Calculated properties

compound	space group	system	functional	remark	result
amorphous In-Ga-Zn-O (In:Ga:Zn = 5:1:3)	-	O atom (bonded to 4 Zn; 3.67 Å from the defect) at interstitial H (charge -1; as a hydroxyl; nearest metals Zn at 2.4 Å, Zn at 2.5 Å, In at 2.5 Å, In at 2.9 Å and In at 3.3 Å)	r²SCAN	not checked against measurements; a learned potential made the glass; it may ionize in a larger cell; metals trap two of the electrons, and in HSE06 such forms are almost never as stable as charge +1; includes a lasting rearrangement of the glass; without the cell's charged background, about 0.2 eV higher per unit of positive charge; with the core hole its sign may differ	initial-state O 1s core-level binding energy shift relative to the O average in the defect-free film 0.47 eV; initial-state oxygen 1s core-electron binding energy minus that of the same atom without the defect -0.09 eV
the gas-phase ion-pair formation e⁻ + CoCl2(tmeda) → CoCl2⁻ + tmeda⁺ + e⁻	-	tmeda: tetramethylethylenediamine	B2GP-PLYP-D3(BJ)//ωB97X-D3(BJ)	not checked against measurements; spin-contaminated	E_th (thermochemical, 0 K) 6.67 eV
polar orthorhombic (Pca21) Hf₀.₅Zr₀.₅O₂ with Ca on 6.25% of the cation sites and compensating vacancies on 3.12% of the O sites	-	(001)-oriented film at -2% biaxial strain, single Hf₁₅Zr₁₅Ca₂O₆₂ special quasirandom structure	HSE06 on r²SCAN+rVV10 geometries	not checked against measurements	calculated band gap E_g (counting any defect levels) 5.17 eV
a-Ga-Zn-O (cation ratio Ga:Zn = 1:1)	-	O atom (bonded to 2 Ga and 1 Zn; 2.57 Å from the defect) at an O vacancy (charge 0; the missing O was bonded to 2 Ga and 2 Zn; nearest metals Zn at 1.7 Å, Ga at 1.8 Å, Ga at 1.8 Å, Zn at 2.6 Å and Zn at 3.1 Å)	r²SCAN	such values missed their lab check; a learned potential made the glass	¹⁷O quadrupole coupling constant (C_Q) 5.93 MHz; asymmetry parameter η of the electric field gradient tensor 0.78
TiAlN2	I41/amd	Co migration by the vacancy mechanism, an ordered alloy, on N's site, paired with a vacancy of N	RPBE on r²SCAN geometries	not checked against measurements	E_b(solute–vacancy), with E_b > 0 for attraction 0.99 eV
rutile GeO₂	P4₂/mnm	germanium-site aluminum, charge 0, spin 1/2, about Cs symmetry, nucleus: Ge with 6 O at 1.83 to 1.98 Å, 1.98 Å from the atom with the most spin	HSE06	the isotropic part lacks core polarization	⁷³Ge A-tensor principal component with the smallest absolute value 6.22 MHz; ⁷³Ge hyperfine principal value A_2 (ordered by magnitude) 6.57 MHz; ⁷³Ge principal hyperfine coupling constant (largest in magnitude) 7.19 MHz
vanadium on B's site in free-standing monolayer h-BN	-	-	rev-vdW-DF2	the conduction band edge is a weakly bound state; such values missed their lab check	E_c − ε(+1/0) 3.62 eV; E_c − ε(0/-1) 0.74 eV
layered hexagonal (held flat) GaN with Mg on 4.17% of the cation sites and Zr on 4.17% of the cation sites	-	stress-free, one quasi-random Ga44Mg2Zr2N48 cell	LDA	the same calculation in HSE06 missed its lab check	calculated band gap E_g (counting any defect levels) 1.64 eV
unimolecular decomposition of RuCl₃(NH₂)(g) to RuCl₂(NH₂)(g) and Cl(g)	-	-	CCSD(T)//ωB97X-D3(BJ)	not checked against measurements; some of this molecule's thresholds have a large triples correction	bond dissociation energy (BDE) at 0 K 2.68 eV
bare Mo(110) surface	-	reaction Hf(NMe2)4 → Hf(NMe2)3* + NMe2* (Hf(NMe2)4 = tetrakis(dimethylamido)hafnium) at a full inhibitor layer of pyridine (bound by pyridine → C5H4N* + ½ H2; 4.6 per nm²), cell footprint 1.54 nm²	r²SCAN+rVV10	not checked against measurements	energy change of reaction from isolated reactants to adsorbed products 1.04 eV
(101) surface of α-cristobalite SiO₂ with a single-silanol density of 4.9 nm⁻²	-	Si atom (in a molecule with no bond to the surface; bonded to 2 N and 2 C) of intact adsorbed SiMe2(NMe2)2, adsorbate coverage of 0.61 per nm²	PBEsol ΔSCF on r²SCAN+rVV10 geometries	not checked against measurements	Si 2p3/2 core-level shift (CLS) referenced to Si with 2 N and 2 C bonded neighbours in an isolated SiMe2(NMe2)2 molecule 0.50 eV
an isolated pair of neutral Cu and Xe atoms	-	lowest electronic state found, relative to the separate atoms	scalar-relativistic ωB97M-V	not checked against measurements	V(r = 0.3 Å) 9463.3 eV; V(r = 0.35 Å) 6364.4 eV; V(r = 0.4 Å) 4478.7 eV; V(r = 0.45 Å) 3169.7 eV; V(r = 0.5 Å) 2263.6 eV; V(r = 0.6 Å) 1242.4 eV
gaseous SiPh(OMe)3	-	name: trimethoxy(phenyl)silane	binary-encounter-Bethe (BEB) theory on Hartree-Fock orbitals with an ωB97M-V threshold	not checked against measurements	total electron impact ionisation cross-section at 70 eV 26.8 Å²; total electron impact ionisation cross-section at 100 eV 26.6 Å²; total electron impact ionisation cross-section at 200 eV 21.6 Å²; total electron impact ionisation cross-section at 500 eV 12.9 Å²; total electron impact ionisation cross-section at 1000 eV 7.89 Å²
bare W(110) surface versus an amorphous Si₃N₄ surface with 4.3 NH₂ per nm² and 4.3 NH per nm²	-	initial uptake of tetraisopropoxohafnium after the inhibitor acetylacetone (enol) (100 Pa; a full layer wherever it stays), precursor supplied at 10 Pa	transition-state theory on r²SCAN+rVV10 (no better than guessing on published processes)	this method missed its lab check on sticking probabilities; first steps on ideal surfaces, not a film's selectivity; one patch of a glass that a learned potential made; the slab has a lower form; this approach missed its lab check on selectivity; uptake on W(110) may be too high	log10 of the W(110)/Si₃N₄ uptake rate ratio at 150 °C -24.1; log10 of the W(110)/Si₃N₄ uptake rate ratio at 250 °C -21.4; log10 of the W(110)/Si₃N₄ uptake rate ratio at 350 °C -19.1
an isolated pair of neutral S and I atoms	-	lowest electronic state found, positive if the I end is positive	scalar-relativistic r²SCAN	-	dipole moment at R = 0.6 Å 0.23 D; dipole moment at R = 0.7 Å 0.66 D; dipole moment at R = 0.8 Å 1.73 D; dipole moment at R = 0.9 Å 1.86 D; dipole moment at R = 1 Å 0.40 D; dipole moment at R = 1.1 Å -0.04 D
SiO₂ on InGaZnO₄ (both amorphous, model 2)	-	model's 2 O atoms bonded to two Ga and two In in the amorphous InGaZnO4 in a stack	PBEsol on HSE06 geometries	atoms' shifts narrowly missed their lab check; one small model of the interface	average O 1s binding-energy shift in the initial-state approximation, referenced to the mean of the oxygen atoms inside the amorphous InGaZnO₄ 0.39 eV; minimum O 1s binding-energy shift in the initial-state approximation, referenced to the mean line inside the amorphous InGaZnO₄ layer 0.26 eV; maximum initial-state O 1s core-level shift relative to the mean line inside the amorphous InGaZnO₄ 0.52 eV
amorphous In-Ga-Zn-O (In:Ga:Zn = 1:3:2)	-	Zn atom (bonded to 4 O; 3.71 Å from the defect) at interstitial H (charge -1; as a hydroxyl; nearest metals Ga at 2.4 Å, Ga at 2.5 Å, Zn at 2.6 Å, Zn at 2.7 Å and In at 2.8 Å)	LAK on r²SCAN geometries	such values missed their lab check; a learned potential made the glass; metals trap two of the electrons, and in HSE06 such forms are almost never as stable as charge +1	⁶⁷Zn quadrupole coupling constant (C_Q) -16.2 MHz
layered hexagonal (held flat) Al0.75Sc0.25N with Ga on 16.7% of the cation sites	-	clamped to the wurtzite phase's (0001) plane at -1% biaxial strain, one quasi-random Al28Sc12Ga8N48 cell	HSE06 on r²SCAN+rVV10 geometries	not checked against measurements	valence band maximum relative to that of the wurtzite film, aligned at the anions 1.46 eV; conduction band minimum relative to that of the wurtzite film, aligned at the anions -0.38 eV
MoH(ads) on Si-terminated MoSi₂(112), tetragonal phase	-	-	rev-vdW-DF2	this method missed its lab check	formation energy from bulk Mo and gaseous H₂ 0.28 eV
surface of amorphous InGaZnO₄, initially clean, on which O atoms at an areal density of 0.9 nm⁻² have each been replaced with 2 F	-	simulation cell with a 1.16 nm² cross-section parallel to the surface	r²SCAN+rVV10	from a provisional projection; one patch of a glass that a learned potential made	mean F-In ICOHP (added F bonded to 1 Ga, 1 In and 1 Zn, with at least one of those over 0.6 Å above it) -3.06 eV; mean F-In bond order ICOBI (added F bonded to 1 Ga, 1 In and 1 Zn, with at least one of those over 0.6 Å above it) 0.29; mean F-Zn ICOHP (added F bonded to 1 Ga, 1 In and 1 Zn, with at least one of those over 0.6 Å above it) -0.85 eV; mean F-Zn bond order ICOBI (added F bonded to 1 Ga, 1 In and 1 Zn, with at least one of those over 0.6 Å above it) 0.09; mean F-Ga ICOHP (added F bonded to 1 Ga, 1 In and 1 Zn, with at least one of those over 0.6 Å above it) -2.16 eV; mean F-Ga bond order ICOBI (added F bonded to 1 Ga, 1 In and 1 Zn, with at least one of those over 0.6 Å above it) 0.21
gas-phase dissociation OAc⁺ (rearranged) → CO2 + CH3⁺	-	parent molecule: the neutral radical of the acetato ligand	ωB97M-V//ωB97X-D3(BJ)	not checked against measurements	D(0 K) 1.51 eV
clean strained-Si (001) surface (2×1, +1.5% in-plane strain)	-	reaction P (adatom) + Si (top layer) → P (top layer) + Si (adatom) (an adatom's exchange into the top layer), cell cross-section 2.44 nm² parallel to the surface	HSE06-D3(BJ)//r²SCAN+rVV10	not checked against measurements; a bare dimer is flat rather than buckled in some state; on this stretched face a flat dimer may be lower	reaction barrier 0.94 eV; reverse reaction barrier 0.34 eV
RuSi	Pm-3m	chlorine hopping between interstitial positions	r²SCAN+rVV10 on rescaled r²SCAN geometries	not checked against measurements; the small cell strains the interstitial, raising its energy; the small cell strains the saddle, raising its energy	3D migration energy barrier E_m without zero-point correction 0.78 eV; E_m for 3D diffusion (incl. r2SCAN ZPE) 0.78 eV
alpha-Ga₂O₃	-	gallium-site titanium	DD-RSH-CAM	this method missed its lab check on levels	emission linewidth at room temperature for hole capture by the 0 charge state 0.77 eV
amorphous In-Ga-Zn-O (In:Ga:Zn = 1:3:6)	-	O atom (neighbours Ga at 1.83 Å (which has 4 O), Zn at 1.95 Å (4 O), Zn at 1.95 Å (4 O)), pristine, quenched model 3, 1 eV broadening, energies calibrated against the measured ZnO peak	r²SCAN with a full core hole	such values missed their lab check; a learned potential made the glass	leading-edge position of the O K-edge XAS at σ_abs = 0.25 Mb 532.28 eV; spectral centroid E_c of the oxygen K-edge absorption in the range 528 to 548 eV 538.68 eV; energy position of peak 1 of 3 in the O K-edge X-ray absorption near-edge structure 534.4 eV; energy of the 2nd of 3 maxima in the oxygen K-edge X-ray absorption spectrum 536.1 eV; O K-edge XANES peak position (peak 3 of 3) 544.4 eV
gaseous SiH2(SH)	-	name: dihydrido(sulfanyl)silicon	binary-encounter-Bethe (BEB) theory on Hartree-Fock orbitals with an ωB97M-V threshold	not checked against measurements	total electron impact ionisation cross-section at 70 eV 8.22 Å²; total electron impact ionisation cross-section at 100 eV 7.60 Å²; total electron impact ionisation cross-section at 200 eV 5.58 Å²; total electron impact ionisation cross-section at 500 eV 3.08 Å²; total electron impact ionisation cross-section at 1000 eV 1.82 Å²
α-Al₂O₃	-	hydrogen interstitial defect, charge 0, spin 1/2, about S6 symmetry, nucleus: O with 4 Al at 1.85 to 1.97 Å, 4.23 Å from the atom with the most spin, mean of 6 alike	DD-PBE0 on HSE06 geometries	this charge is never the stable one	¹⁷O A_iso -1.34 MHz; ¹⁷O anisotropic hfi parameter (A∥ − a)/2 -0.31 MHz; ¹⁷O NQCC 2.33 MHz; ∫(ρ↑ − ρ↓) dV over the atom's Voronoi cell 0.001 electrons
uncovered (111) face of CoSi₂ with a terminal silicon–cobalt–silicon trilayer	-	surface Co atom (bonded to 7 Si, and to Co of the adsorbate; 0.7 Å below the adsorbate-free surface's top heavy atom) beside reacted Co(CO)3(NO) (split into C2CoNO3 (on Co and Si) and CO (on Co)), adsorbate coverage of 0.91 per nm²	r²SCAN ΔSCF on r²SCAN+rVV10 geometries	its lab check passed, but had no case like this; its calibration, in a metal, may not carry over; other products may be lower	E_B(Co 2p3/2) (E_F = 0, calibrated to one experimental line) 778.32 eV
fragmentation of gaseous RuCl₂(OH) into RuCl₂ and OH⁻ upon electron capture	-	-	PBE0-D3(BJ)//ωB97X-D3(BJ)	not checked against measurements; a ground state's spin is unsure	E_th (thermochemical, 0 K) 0.87 eV
the gas-phase dissociative electron attachment e⁻ + Zn(CH2tBu)Cl → Zn(CH2tBu)⁻ + Cl	-	-	r²SCAN-D4//ωB97X-D3(BJ)	not checked against measurements	E_th (thermochemical, 0 K) 3.89 eV
pristine Cu(111)	-	Cl atom (in ClIn; bonded to In) of reacted InCl3 (split into ClIn (on Cu) and 2 × Cl (on Cu)), adsorbate coverage of 1.14 per nm²	r²SCAN+rVV10	other products may be lower	length of the Cl–In bond 2.32 angstrom; z coordinate relative to the highest non-hydrogen atom of the slab without adsorbate 4.4 angstrom
Ru	P6₃/mmc	solute Si on the (0001) surface, close-packed type A step with a fourfold microfacet, unreconstructed (01-19) vicinal slab, step types alternating between A and B, terraces of mean width 10.5 Å, 8.1 Å of step length per Si atom	PBEsol	not checked against measurements	step-edge binding energy E_b (most favourable terrace site to most favourable step site, positive for attraction to the step) 0.40 eV; ΔE_step per unit step length (Si, terrace → step) -50 meV/Å; log₁₀(θ_step/θ_terrace) for the most favorable step and terrace sites in the dilute Boltzmann limit at 25 °C 6.8; log₁₀(θ_step/θ_terrace) for the most favorable step and terrace sites in the dilute Boltzmann limit at 200 °C 4.3; log₁₀(θ_step/θ_terrace) for the most favorable step and terrace sites in the dilute Boltzmann limit at 400 °C 3.0